Computed values

Crystal & Symmetry & Theory & Remark & Result \\
\hline
Cl4 S8 Sn1 Zn8 & P-42m, No. 111 & DFT-HSE06 & - & bandgap calculated with spin–orbit coupling (SOC) 3.08 eV \\
Ag1 Lu11 O28 Ta4 & P1, No. 1 & r²SCANh & - & bandgap calculated with spin–orbit coupling (SOC) 1.85 eV; D$_{calc}$ 9.57 g cm⁻³; energy above the convex hull of competing phases 33 meV per atom \\
La12IrNb3O28 & Pm & DFT-HSE06 & - & bandgap calculated with spin–orbit coupling (SOC) 1.42 eV; D$_{calc}$ 6.52 g cm⁻³; energy above the convex hull of competing phases 7 meV per atom \\
Al7 Ga9 O24 & R3, No. 146 & DFT-HSE06 & - & bandgap calculated with spin–orbit coupling (SOC) 5.83 eV \\
AuIn15Sn16O56 & R-3m & DFT-HSE06 & - & bandgap calculated with spin–orbit coupling (SOC) 1.72 eV \\
O24 Pd1 Sn5 Sr12 & P-1, No. 2 & r²SCANh & - & bandgap calculated with spin–orbit coupling (SOC) 3.24 eV; D$_{calc}$ 5.80 g cm⁻³; energy above the convex hull of competing phases 7 meV per atom \\
Ge24N31H & R3m & DFT-r2SCAN & - & bandgap calculated with spin–orbit coupling (SOC) 0.75 eV \\
Pb2Mg31Zr15O64 & Pm & DFT-HSE06 & - & bandgap calculated with spin–orbit coupling (SOC) 2.80 eV \\
In15 Ir1 La15 O48 Tl1 & P1, No. 1 & r²SCANh & - & bandgap calculated with spin–orbit coupling (SOC) 1.29 eV; D$_{calc}$ 7.46 g cm⁻³; energy above the convex hull of competing phases 13 meV per atom \\
Cu1 In2 Li1 Te8 Zn4 & P-42m, No. 111 & DFT-HSE06 & - & bandgap calculated with spin–orbit coupling (SOC) 1.54 eV \\
Ag16 Al7 B8 Bi1 Se32 & P1, No. 1 & r²SCANh & - & bandgap calculated with spin–orbit coupling (SOC) 1.42 eV; D$_{calc}$ 5.57 g cm⁻³; energy above the convex hull of competing phases 56 meV per atom \\
Mg39 O40 Pb1 & C2/m, No. 12 & DFT-HSE06 & - & bandgap calculated with spin–orbit coupling (SOC) 4.08 eV \\
LiBa24Sb6I29 & Cm & HSEsol & - & bandgap calculated with spin–orbit coupling (SOC) 0.43 eV; D$_{calc}$ 4.49 g cm⁻³; energy above the convex hull of competing phases 35 meV per atom \\
Bi2 Cd7 Mg16 Te23 & P1, No. 1 & HSEsol & - & bandgap calculated with spin–orbit coupling (SOC) 0.77 eV; D$_{calc}$ 4.63 g cm⁻³; energy above the convex hull of competing phases 57 meV per atom \\
La2Bi4Sn6O21 & I-42d & DFT-HSE06 & - & bandgap calculated with spin–orbit coupling (SOC) 3.63 eV \\
Ba6Cu4Sc3InO10Se4 & Amm2 & DFT-HSE06 & - & bandgap calculated with spin–orbit coupling (SOC) 2.56 eV \\
Hf7SnO16 & P1 & DFT-HSE06 & - & bandgap calculated with spin–orbit coupling (SOC) 5.16 eV \\
Ag1 La11 O28 Ta4 & P2/m, No. 10 & r²SCANh & - & bandgap calculated with spin–orbit coupling (SOC) 1.57 eV; D$_{calc}$ 7.21 g cm⁻³; energy above the convex hull of competing phases 49 meV per atom \\
TlHo2(AsO4)3 & I41/a & DFT-HSE06 & 4f levels left out & bandgap calculated with spin–orbit coupling (SOC) 3.49 eV \\
Al3 Cu1 Ge6 Li2 N12 & Pc, No. 7 & DFT-HSE06 & - & bandgap calculated with spin–orbit coupling (SOC) 2.81 eV \\
Cd1 F23 Mg8 Na7 O1 & Pm, No. 6 & DFT-HSE06 & - & bandgap calculated with spin–orbit coupling (SOC) 5.30 eV \\
Ba25 O32 Ra7 & Pm-3m, No. 221 & DFT-HSE06 & - & bandgap calculated with spin–orbit coupling (SOC) 2.89 eV \\
O30 Te1 W9 & Pmma, No. 51 & DFT-HSE06 & - & bandgap calculated with spin–orbit coupling (SOC) 1.18 eV; D$_{calc}$ 6.85 g cm⁻³; energy above the convex hull of competing phases 24 meV per atom \\
Al12 Cd1 O24 Sn5 & Pm, No. 6 & r²SCANh & - & bandgap calculated with spin–orbit coupling (SOC) 3.56 eV; D$_{calc}$ 4.04 g cm⁻³; energy above the convex hull of competing phases 110 meV per atom \\